Simulation summary

Q: What does PET-OMat-S (machine-learned potential) give for Zr4SnC2Sb (P-6m2, hexagonal) (remark: without LO-TO splitting)?
A: The highest zone-center phonon frequency is 542 cm-1.

Task: estimate the BEEF-vdW result for the (100) face of TlAsSe3 (P2_1, monoclinic) (film 14.3 angstroms in thickness).
Answer: calculated smallest direct gap 1.009 eV

Q: What does r²SCAN give for MnNi3 (R-3m)?
A: The calculated band gap is 0.00 eV.
When MnNi3 (ordered fcc, Pm-3m) is measured, the band gap is 0 eV (metallic, no gap).

Task: estimate the HSE06 result for the (100) face of lanthanum tin selenide LaSnSe (P4/nmm, tetragonal) (film 4.2 angstroms in thickness).
Answer: ionization energy 5.01 eV

Q: What does r²SCAN give for the H_i^{0} defect in zirconium carbide Zr3C2 (R-3m, rhombohedral) (35-atom supercell)?
A: The density of states within about 0.4 eV of the Fermi level is 0.489 states/eV per atom.

Q: What does r2SCAN+D3(BJ)-ATM give for La2Sn2O7 pyrochlore?
A: The calculated widest gap near the Fermi level is 3.530 eV and the calculated gap between filled and empty levels is 3.530 eV.
Measurements on La2Sn2O7 (Fd-3m) find a band gap of 4.5 eV (pyrochlore).

Task: estimate the r²SCAN result for Cd4O2TeSe (I-4, tetragonal).
Answer: density 6.251 g/cm³, mean distance to the nearest neighbour 2.355 Å, lattice constant a 5.732 Å, lattice constant c 11.13 Å, mean distance from Se to its 4 nearest neighbours 2.692 Å and mean distance from Te to its 4 nearest neighbours 2.804 Å

Q: What does PBEsol give for the Cl_S defect in Ag2CuSbS4 (I-42m, tetragonal) (on 1 of 16 sublattice sites)?
A: The substitution energy is -0.71 eV.

Task: estimate the HSE06 result for the (100) face of CdZn2SSe2 (I-4m2, tetragonal) (film 8.0 angstroms in thickness).
Answer: electron affinity 3.68 eV

Q: What does PBEsol+SOC give for the C_N defect (next to 1 Zr) in barium zirconium titanium nitride Ba2ZrTiN4 (P4mm, tetragonal) (on 1 of 16 sublattice sites)?
A: The largest spin moment on one atom is 0.289 μB and the largest orbital moment on one atom, in size is 0.036 μB.

Q: What does r²SCAN give for the In_Fe defect (next to 3 Fe and 5 Si) in iron silicide Fe11Si5 (Pm-3m, cubic) (9.09% In-doped)?
A: The lattice constant a is 5.761 Å, the mean distance from the doped site to its 8 nearest neighbours is 2.664 Å and the change in volume per atom is 12.71 %.

Task: estimate the HSE06 result for the Cd_In defect (site 2 of 4) in In4NAs3 (P2_1, monoclinic) (on 1 of 16 sublattice sites).
Answer: calculated gap between filled and empty levels 0.000 eV

Task: estimate the r²SCAN result for the H_O defect (next to 2 Zr) in lead zirconium titanium oxide Pb2ZrTiO6 (Cm, monoclinic) (on 1 of 18 sublattice sites).
Answer: largest spin moment on one atom 0.319 μB

Q: What does LDA give for ZrTa2WC4 (C2/m)?
A: The density of states within about 0.4 eV of the Fermi level is 0.363 states/eV per atom.

Q: What does HSE06 give for the (001) face of Co2Ni3Al2 intermetallic (C2/m, monoclinic) (film 11.2 angstroms in thickness) (remark: doubtful: it includes the strain energy of another functional's geometry)?
A: The surface energy is 2.07 J/m2.

Q: What does r²SCAN give for a neutral Ge vacancy (next to 1 Ni and 6 Pt) in RuPt4NiGe4 (Amm2) (30-atom cell)?
A: The mean outward shift of the defect site's first shell of neighbours is -0.059 Å and the largest shift of a host atom is 0.136 Å.

Q: What does r²SCAN give for the (100) face of Ti2Pt3Zn intermetallic (C2/m, monoclinic) (film 12.3 angstroms in thickness)?
A: The density of states within about 0.2 eV of the Fermi level is 0.559 states/eV per atom, the spin polarisation near the Fermi level is 20.46 % and the largest spin moment on one atom is 0.771 μB.

Task: estimate the HSE06 result for the Lu_Sc defect in Sc4TiAl3 intermetallic (P4/mmm, tetragonal) (on 1 of 16 sublattice sites).
Answer: density of states within about 0.4 eV of the Fermi level 0.373 states/eV per atom, spin polarisation near the Fermi level -6.99 %, net spin moment of the cell 14.44 μB and largest spin moment on one atom 2.028 μB

Q: What does r²SCAN give for HfZr2TiC2N2 (C2/m, monoclinic)?
A: The mean distance from Zr to its 6 nearest neighbours is 2.303 Å.

Task: estimate the MS-B86bl result for the (110) face of BeGeSb2 (I-42d, tetragonal) (film 8.2 angstroms in thickness) (remark: doubtful: the gap is so narrow that the bands may be crossed or inverted).
Answer: calculated band gap 0.08 eV

Q: What does r2SCAN+D3(BJ)-ATM give for the Vac_F^{0} defect in lutetium fluoride LuF3 (Pm-3m, cubic) (32-atom supercell, Lu-rich conditions) (remark: doubtful: it includes the strain energy of another functional's geometry)?
A: The formation energy is 1.24 eV.

Task: estimate the HSE06 result for Zr3Mn3Ir3Si2Ge (Imm2, orthorhombic).
Answer: calculated band gap 1.73 eV

Task: estimate the r2SCAN+rVV10 result for the In_Sn defect in tin zirconium bromide SnZrBr6 (C2/m, monoclinic) (on 1 of 4 sublattice sites).
Answer: net spin moment of the cell 1 μB and largest spin moment on one atom 0.305 μB

Q: What does PBEsol give for the (10-10) face of Y2CuAl3 intermetallic (P6_3/mmc, hexagonal) (film 4.8 angstroms in thickness)?
A: The surface energy is 1.34 J/m2.

Q: What does HSE06+D3(BJ) give for the Ta_Hf defect (site 3 of 4) in Hf4SSe7 (Pm, monoclinic) (on 1 of 8 sublattice sites)?
A: The calculated gap between filled and empty levels is 0.000 eV.

Q: What does PBEsol give for the sodium lithium oxide NaLiO2 (Cm, monoclinic) (remark: doubtful: the cell and its end members may not have kept one structure)?
A: The energy of mixing from LiO and NaO in the C2/m structure is 4.908 meV/atom.

Q: What does HSEsol+SOC give for the (110) face of Sc2HfCu intermetallic (P4/mmm, tetragonal) (film 8.9 angstroms in thickness) (remark: doubtful: it includes the strain energy of another functional's geometry)?
A: The surface energy is 1.42 J/m2.

Task: estimate the HISS result for the (11-20) surface of RbKCd2As2 (P-3m1) (4.5 Å film).
Answer: calculated smallest direct gap 2.000 eV

Task: estimate the r²SCAN result for the Cd_Au defect in L12 Au3Cu (on 1 of 24 sublattice sites).
Answer: substitution energy -0.32 eV

Q: What does PBEsol give for the vanadium tungsten germanide V3W3Ge2 (R32, rhombohedral) (remark: without LO-TO splitting)?
A: The highest zone-center phonon frequency is 338 cm-1.

Q: What does SOGGA11 give for Co2SiGe3 (Pn-3m, cubic)?
A: The bulk modulus is 125 GPa.

Q: What does MVS give for the Vac_Mn^{0} defect (next to 4 Nb and 4 Ti) in Ti2NbMn3 intermetallic (P4/mmm, tetragonal) (24-atom supercell) (remark: doubtful)?
A: The density of states within about 0.4 eV of the Fermi level is 0.990 states/eV per atom, the spin polarisation near the Fermi level is -30.84 %, the net spin moment of the cell is 12.95 μB and the largest spin moment on one atom is 3.131 μB.